DFT results

r2SCAN run on Li2NiGe (space group F-43m) finished: mean absorption of a small sphere in water from 700 to 1350 nm = 5.3 μm² per μm³, mean absorption of a small sphere in water from 400 to 700 nm = 36.6 μm² per μm³
r2SCAN run on TiMoRe (space group P-3m1) finished: mean absorption of a small sphere in water from 700 to 1350 nm = 4.2 μm² per μm³, mean absorption of a small sphere in water from 400 to 700 nm = 10.7 μm² per μm³